[LDA] tetragonal GaAlAgKS4 (I-4, #82): orientationally averaged effective hole mass (harmonic average) = 1.936 m_0, mixing energy relative to KAgGa2S4 and KAgAl2S4 in the I-42m structure = 0.675 meV/atom
[LDA] Rb3Ag3Sb2 (R-3m): orientationally averaged effective hole mass (harmonic average) = 0.619 m_0
[PBEsol] rhombohedral In4Sr3O9 (R3, #146) (remark: doubtful): orientationally averaged effective hole mass (harmonic average) = 2.064 m_0
[PBEsol] tetragonal Zr2La2O5Te2 (I4/mmm, #139): orientationally averaged effective hole mass (harmonic average) = 0.429 m_0, Voigt–Reuss–Hill shear modulus = 43.67 GPa, Hill Young's modulus EH = 110.6 GPa, elastic stiffness constant C11 = 189.7 GPa, elastic stiffness constant C12 = 59.67 GPa
[PBEsol] monoclinic Al4InAs2Sb3 (Cm, #8) (remark: doubtful): orientationally averaged effective hole mass (harmonic average) = 0.159 m_0
[PBEsol] KTlS5 (Cm): orientationally averaged effective hole mass (harmonic average) = 1.358 m_0, Voigt–Reuss–Hill shear modulus = 7.38 GPa, Hill Young's modulus EH = 18.29 GPa, polycrystalline Poisson's ratio ν (Hill average) = 0.239, polycrystalline P-wave velocity = 2.409 km s⁻¹
[r²SCAN+D3(BJ)] trigonal Zn2CdMgS4 (P3m1, #156): orientationally averaged effective hole mass (harmonic average) = 0.604 m_0
[PBEsol+U] cubic MnVCs2F6 (Fm-3m, #225) (remark: doubtful): orientationally averaged effective hole mass (harmonic average) = 9.333 m_0
[PBEsol] monoclinic Mg4Ca4SeSTe6 (Pm, #6): orientationally averaged effective hole mass (harmonic average) = 0.361 m_0, ω_max(Γ) of the simulation cell = 311.9 cm⁻¹
[r2SCAN] tetragonal PbBa4Te5 (I4/mmm, #139): orientationally averaged effective hole mass (harmonic average) = 0.478 m_0
[PBEsol] trigonal Ag3RbTe2 (P-3m1, #164): orientationally averaged effective hole mass (harmonic average) = 0.454 m_0, Voigt–Reuss–Hill shear modulus = 7.94 GPa, Hill Young's modulus EH = 19.83 GPa, elastic stiffness constant C11 = 32.40 GPa, elastic stiffness constant C12 = 10.18 GPa
[rMGGAC] rhombohedral Rh2ZrHfSb2 (R3m, #160): orientationally averaged effective hole mass (harmonic average) = 0.387 m_0
[PBEsol] monoclinic ZnCdBeTe2Se (C2, #5): orientationally averaged effective hole mass (harmonic average) = 0.232 m_0, Voigt–Reuss–Hill shear modulus = 23.92 GPa, Hill Young's modulus EH = 62.50 GPa, polycrystalline Poisson's ratio ν (Hill average) = 0.306, polycrystalline P-wave velocity = 3.913 km s⁻¹
[BEEF-vdW] FrCsTiCl6 (F-43m) (remark: doubtful): orientationally averaged effective hole mass (harmonic average) = 2.952 m_0
[PBEsol] orthorhombic SnBaLi2Te2Se2 (Fmm2, #42): orientationally averaged effective hole mass (harmonic average) = 0.573 m_0, Voigt–Reuss–Hill shear modulus = 13.92 GPa, Hill Young's modulus EH = 35.77 GPa, polycrystalline Poisson's ratio ν (Hill average) = 0.285, polycrystalline P-wave velocity = 3.075 km s⁻¹
[r2SCAN] monoclinic CdCu2SiSe2Te2 (C2, #5): orientationally averaged effective hole mass (harmonic average) = 0.227 m_0, ω_max(Γ) of the simulation cell = 381.8 cm⁻¹
[EV93] trigonal Ti2HfSiC4 (P3m1, #156): orientationally averaged effective hole mass (harmonic average) = 1.362 m_0
[WC] tetragonal ordered AlAs0.5Sb0.5 (P-4m2, #115): orientationally averaged effective hole mass (harmonic average) = 0.184 m_0
[r2SCAN] PtNi3O6 (R3): orientationally averaged effective hole mass (harmonic average) = 1.904 m_0, maximum atom-resolved spin moment = 1.605 μB
[r2SCAN] Cd4SnSe5 (Imm2): orientationally averaged effective hole mass (harmonic average) = 2.277 m_0
[WC] NaIrS2 (R-3m): orientationally averaged effective hole mass (harmonic average) = 0.921 m_0
[HSEsol] orthorhombic ordered InAs0.8P0.2 (Imm2, #44): orientationally averaged effective hole mass (harmonic average) = 0.088 m_0
[PBEsol] Ba4CuAuO4Cl2 (C2/m) (remark: doubtful): orientationally averaged effective hole mass (harmonic average) = 8.032 m_0
[r2SCAN] cubic Ga4ZnMgO8 (F-43m, #216) (remark: doubtful): orientationally averaged effective hole mass (harmonic average) = 2.424 m_0